Computed values

[r2SCAN+rVV10 on rev-vdW-DF2 geometries] bare Al(111), ordered monolayer of the alcohol C18H38O (R-OH → RO* + ½ H2, R = octadecyl), 4.84 molecules per nm², 1 per cell (remark: this kind of calculation missed its lab check; such changes were mostly too negative; a thicker slab binds a little more weakly): change in work function on coating = -1.77 eV
[r2SCAN+rVV10 on rev-vdW-DF2 geometries] clean ZrN(100) surface, ordered monolayer of the amine C6H7N (R-NH2 → RNH2*, R = phenyl), molecules packed at 3.82 per nm², 2 to a cell (remark: this kind of calculation missed its lab check; such changes were mostly too negative): change in work function on coating = -0.35 eV
[rev-vdW-DF2] bare rutile SnO2(110), ordered monolayer of the alcohol C4H10O (R-OH → RO* + H*, R = butyl, H* on a surface anion), 3.11 molecules per nm², 2 per cell (remark: this kind of calculation missed its lab check; sensitive to the slab's thickness; such changes were mostly too negative): change in work function on coating (the step in the vacuum level, with no band bending) = -1.27 eV
[r2SCAN+rVV10 on rev-vdW-DF2 geometries] bare Co(0001) surface, ordered monolayer of the thiol C18H38S (R-SH → RS* + ½ H2, R = octadecyl), molecules packed at 4.76 per nm², 1 to a cell (remark: this kind of calculation missed its lab check; such changes were mostly too negative): change in work function on coating = -1.93 eV
[optB88-vdW on rev-vdW-DF2 geometries] bare GaN(10-10), ordered monolayer of the carboxylic acid C13H26O2 (R-COOH → RCOO* + H*, R = dodecyl, H* on a surface anion), 4.06 molecules per nm², 2 per cell (remark: this kind of calculation missed its lab check; such changes were mostly too negative): change in work function on coating (the step in the vacuum level, with no band bending) = -0.92 eV
[rev-vdW-DF2] unpassivated (110) face of rutile-structured GeO2, ordered monolayer of the amine C10H6F17N (R-NH2 → RNH2*, R = 1H,1H,2H,2H-perfluorodecyl), molecules packed at 2.24 per nm², 2 to a cell (remark: this kind of calculation missed its lab check; sensitive to the slab's thickness; such changes were mostly too negative): change in work function on coating (the step in the vacuum level, with no band bending) = -1.56 eV
[optB88-vdW on rev-vdW-DF2 geometries] bare hexagonal La2O3(0001), ordered monolayer of the amine C10H6F17N (R-NH2 → RNH2*, R = 1H,1H,2H,2H-perfluorodecyl), molecules packed at 3.74 per nm², 2 to a cell (remark: this kind of calculation missed its lab check; such changes were mostly too negative): change in work function on coating (the step in the vacuum level, with no band bending) = -0.36 eV
[BEEF-vdW on rev-vdW-DF2 geometries] bare Ag(111) surface, ordered monolayer of the alkyne C12H5F17 (R-C≡CH → RCC* + ½ H2, R = 1H,1H,2H,2H-perfluorodecyl), molecules packed at 2.78 per nm², 1 to a cell (remark: this kind of calculation missed its lab check; such changes were mostly too negative): change in work function on coating = 0.42 eV